bare (110) face of tungsten, (cyclopentadienyl)tris(dimethylamido)hafnium adsorbed on a full inhibitor layer of 3-hexyne (bound by hexyne → C6H9* + ½ H2; 3.4 per nm²), less one molecule per cell,, A = 1.48 nm² per cell by optB88-vdW//r2SCAN+rVV10 (remark: not checked against measurements) -> molecular adsorption energy (negative if bound) -1.12 eV
non-crystalline Si$_3$N$_4$ with 4.3 surface NH$_2$ and 4.3 surface NH per square nanometer, bis(ethylcyclopentadienyl)ruthenium adsorbed on a full inhibitor layer of benzoic acid (bound by PhCOOH + NH2* → C7H5O2* + NH3; 4.3 per nm²), less one molecule per cell,, A = 1.16 nm² per cell by r2SCAN+rVV10 (remark: not checked against measurements; one patch of a glass that a learned potential made; the slab has a lower form) -> molecular adsorption energy (negative if bound) -0.84 eV
amorphous SiO$_2$ with 4.1 OH/nm², bis(tert-butylimido)bis(dimethylamido)molybdenum adsorbed on a full inhibitor layer of trimethoxy(propyl)silane (bound by Si(nPr)(OMe)3 + H* → SiC5H13O2* + CH4O; 2.8 per nm²), less one molecule per cell,, A = 1.45 nm² per cell by r2SCAN+rVV10 (remark: not checked against measurements; one patch of a glass that a learned potential made; the slab has a lower form) -> molecular adsorption energy (negative if bound) -0.98 eV
bare (110) face of molybdenum, trimethylgallium adsorbed on a full inhibitor layer of butanethiol (bound by BuSH → C4H9S* + ½ H2; 5.9 per nm²), less one molecule per cell,, A = 1.54 nm² per cell by rev-vdW-DF2//r2SCAN+rVV10 (remark: not checked against measurements) -> molecular adsorption energy (negative if bound) -0.36 eV
bare Cu(111), H2 adsorbed, 0.88 nm² cell by optB88-vdW//r2SCAN+rVV10 (remark: not checked against measurements) -> molecular adsorption energy (negative if bound) -0.06 eV
amorphous Al$_2$O$_3$ with 7.2 OH/nm², functionalized by O-H* + MoOCl$_4$ → O-MoOCl$_3$* + HCl, H2 adsorbed, A = 1.11 nm² per cell by HSE06-D3(BJ)//r2SCAN+rVV10 (remark: not checked against measurements; one patch of a glass that a learned potential made; the slab has a lower form) -> molecular adsorption energy (negative if bound) -0.14 eV
bare (0001) face of ruthenium, HfCl4 adsorbed on a full inhibitor layer of aniline (bound by aniline → C6H6N* + ½ H2; 1.9 per nm²), less one molecule per cell,, A = 1.57 nm² per cell by rev-vdW-DF2//r2SCAN+rVV10 (remark: not checked against measurements) -> molecular adsorption energy (negative if bound) -2.94 eV
amorphous Ta2O5 with 4.7 OH per nm², tricarbonyl(trimethylenemethane)ruthenium adsorbed on a full inhibitor layer of acetic acid (bound by AcOH + OH* → C2H3O2* + H2O; 3.9 per nm²), less one molecule per cell,, 1.27 nm² cell by optB88-vdW//r2SCAN+rVV10 (remark: not checked against measurements; one patch of a glass that a learned potential made; the slab has a lower form) -> molecular adsorption energy (negative if bound) -1.38 eV
bare TiN(100) surface, tricarbonyl(1,3-cyclohexadiene)ruthenium adsorbed on a full inhibitor layer of butanal (bound by butanal → C4H7O* + ½ H2; 5.6 per nm²), less one molecule per cell,, A = 1.78 nm² per cell by rev-vdW-DF2//r2SCAN+rVV10 (remark: not checked against measurements; its electronic state is in doubt) -> molecular adsorption energy (negative if bound) -0.46 eV
amorphous HfO2 with 6.7 OH per nm², MoO2Cl2 adsorbed on a full inhibitor layer of butylphosphonic acid (bound by BuPO3H2 + OH* → PC4H10O3* + H2O; 3.3 per nm²), 1.19 nm² cell by r2SCAN+rVV10 (remark: not checked against measurements; includes a rearrangement of the surface; one patch of a glass that a learned potential made; the reference layer relaxed to a lower form) -> molecular adsorption energy (negative if bound) -0.76 eV
amorphous TiO$_2$ with 4.1 OH/nm², MoO2Cl2 adsorbed on a full inhibitor layer of butanethiol (bound by BuSH + OH* → C4H9S* + H2O; 2.7 per nm²), less one molecule per cell,, A = 1.46 nm² per cell by rev-vdW-DF2//r2SCAN+rVV10 (remark: not checked against measurements; includes a rearrangement of the surface; one patch of a glass that a learned potential made) -> molecular adsorption energy (negative if bound) -1.26 eV
bare Co(0001), bis(cyclopentadienyl)dihydridomolybdenum adsorbed, 0.84 nm² cell by r2SCAN+rVV10 (remark: crowded by its periodic images; the adsorbed molecule has a nearly broken bond) -> molecular adsorption energy (negative if bound) -2.04 eV